DFT results

reaction Al(dmap)I* → AlI* + dmap* on Al/Cu-terminated η2-CuAl(001) (axes b < c < a), dmap: 1-dimethylamino-2-propoxide by optB88-vdW//rev-vdW-DF2 (remark: the same calculation in rev-vdW-DF2 missed its lab check; DFT didn't follow the whole path) → E$_{TS}$ − E$_{IS}$, with the adsorbed reactant as initial state 1.03 eV
InGaZnO$_{4}$ quenched into the amorphous state at 270 K ps⁻¹, In atom (neighbours O at 2.04, 2.06, 2.10, 2.11 and 2.31 Å; nearest metal Zn at 2.94 Å; 7.41 Å from the defect) at an O vacancy holding one H (charge 0; as H on metal; the missing O was bonded to 2 In and 2 Zn; nearest metals Zn at 1.7 Å, Zn at 1.8 Å, Ga at 2.7 Å, In at 2.7 Å and Ga at 3.3 Å) by DFT-r2SCAN (remark: a learned potential made the glass; it may ionize in a larger cell; this form is never the stable one in HSE06) → s-like net spin within the atom's PAW radius 0.002 electrons, l = 1 projected spin population in the atom's PAW augmentation sphere 0.001 electrons, local d spin magnetization in the PAW sphere 0.000 electrons
wurtzite ZnO [P6$_{3}$mc], Ag$_\text{Zn}$-N$_\text{O}$, charge 0, spin 1, about C1 symmetry, nucleus: Zn with 3 O at 1.95 to 1.98 Å and 1 N at 1.98 Å, 1.98 Å from the atom with the most spin by DFT-HSE06 (remark: the ground state is unsure) → Voronoi spin population of the atom 0.029 electrons, spin-up minus spin-down s occupation in the atom's PAW sphere -0.005 electrons, local p-channel spin population (PAW-sphere projection) 0.003 electrons, d-projected spin magnetization within the atom's PAW sphere 0.031 electrons
perovskite SrZrO3 with 1 Mg for Zr and 2 La for Sr in 8 formula units, lowest arrangement found, stress-free, space group P1 by r2SCAN+rVV10 (remark: not checked against measurements) → relative contribution of O orbitals to the VB edge 0.94, normalized projection of the CBM onto Zr atoms 0.79, normalized projection of the CBM onto La atoms 0.09, normalized projection of the CBM onto O atoms 0.07, normalized projection of the CBM onto Sr atoms 0.05
bulk Ga2O3 [C2/m], etch reaction 1/2 Ga2O3(s) + 3 HCl(g) + DME(g) → GaCl3(DME)(g) + 1.5 H2O(g) (DME = 1,2-dimethoxyethane) by RPBE//r2SCAN+rVV10 (remark: only r2SCAN+rVV10 has a lab check's verdict) → ΔE$_{overall}$ per atom removed -1.40 eV
SiFI2/ZrSi2(021) (c < a < b setting, Si-terminated) by optB88-vdW//rev-vdW-DF2 (remark: the same calculation in rev-vdW-DF2 missed its lab check) → ΔE$_{f}$ [HF(g)/SiH$_{4}$(g)/HI(g)/H$_{2}$(g) reference] -3.91 eV
indium zinc oxide (amorphous, 5 In per 1 Zn), Zn atom (neighbours O at 1.91, 1.93, 1.93 and 2.04 Å; nearest metal In at 2.76 Å), defect-free, quenched sample 4 by r2SCAN ΔSCF (remark: not checked against measurements; a learned potential made the glass) → Zn 2p core-level shift (CLS) from the mean Zn binding energy in the pristine film -0.01 eV
In-Ga-Zn oxide (amorphous, 1:4:1 metal atomic ratio), O atom (neighbours Ga at 1.87 Å (which has 5 O), Ga at 2.10 Å (5 O), In at 2.18 Å (6 O)), defect-free, quenched sample 5, 1 eV broadening, energy scale calibrated to ZnO's measured peak by LAK with a full core hole on r2SCAN geometries (remark: such values missed their lab check; a learned potential made the glass) → onset energy of the oxygen K-edge NEXAFS spectrum at the 0.25 Mb level 531.64 eV, centre of gravity of the oxygen K-edge X-ray absorption spectrum over 528–548 eV 538.04 eV, energy position of peak 1 of 4 in the O K-edge X-ray absorption near-edge structure 533.5 eV, absorption peak position E$_{peak}$ at the O K edge (peak 2 of 4) 536.7 eV, O K-edge XANES peak position (peak 3 of 4) 538.5 eV, photon energy of the 4th of 4 absorption maxima at the oxygen K edge 546.0 eV